First-principles data

4H-SiC (space group P63mc), Cd on Si's site, 4H polytype, charge +1, spin 3/2, on the hexagonal site of Si, about C3v symmetry
functional: PBEsol on HSE06 geometries
remark: such values missed their lab check; not corrected for spin contamination; values under 150 MHz may be the supercell's
ZFS parameter D (spin-spin only): 102 MHz
magnitude of the spin-spin contribution to the fine-structure parameter E: 0.00 MHz